Calculated properties

HfO2 [Pca21], La on Hf's site, charge +2, spin 3/2, about C1 symmetry, nucleus: O with 1 O at 2.08 Å, 2 Hf at 2.09 to 2.11 Å and 1 La at 2.31 Å, 5.19 Å from the atom with the most spin
functional: DD-PBE0 on HSE06 geometries
remark: a lower, rearranged state exists; the ground state is unsure; the defect's images may have set the spin's place; the electron may be partly the host's own
¹⁷O isotropic hyperfine coupling constant: -18.2 MHz
A_dip(¹⁷O) (A∥ = A_iso + 2A_dip): -28.4 MHz
electric quadrupole interaction constant eQV_zz/h of O-17: -8.76 MHz
∫(ρ↑ − ρ↓) dV over the atom's Voronoi cell: 0.518 electrons

alpha-Al2O3 [R-3c], Hf on Al's site next to Zn on Al's site, charge -1, spin 1/2, about C1 symmetry, nucleus: O with 3 Al at 1.82 to 1.94 Å and 1 Hf at 2.08 Å, 2.08 Å from the atom with the most spin
functional: PBEsol on HSE06 geometries
¹⁷O isotropic hyperfine coupling constant: 2.09 MHz
A_dip(¹⁷O) (A∥ = A_iso + 2A_dip): -4.87 MHz
electric quadrupole interaction constant eQV_zz/h of O-17: -2.46 MHz
∫(ρ↑ − ρ↓) dV over the atom's Voronoi cell: 0.064 electrons